Simulation summary

formula  symmetry  system  functional  remark  longest center-to-vertex distance in the Ga coordination polyhedron [Å]
SrCa₂Ga₄  #71  +1.2% biaxial strain in the (001) plane  DFT-r2SCAN  doubtful: two programs disagree under PBEsol  2.530